* wurtzite CdSe (P6$_{3}$mc, #186), shear strain of +2.25% between the [0001] and [11$\bar{2}$0] directions: HSE06 hybrid DFT avg. NN distance r$_{NN}$ 2.657 Å, minimum distance from Se to its nearest neighbors 2.657 Å, distance from selenium to the furthest atom in its first coordination sphere 2.665 Å
* CuGa$_{3}$Y$_{2}$Zn$_{4}$ (P$\bar{4}$m2, #115), +2% biaxial strain parallel to (100), zero out-of-plane strain: r2SCAN meta-GGA avg. NN distance r$_{NN}$ 2.615 Å, minimum distance from Y to its nearest neighbors 3.156 Å, distance from yttrium to the furthest atom in its first coordination sphere 3.434 Å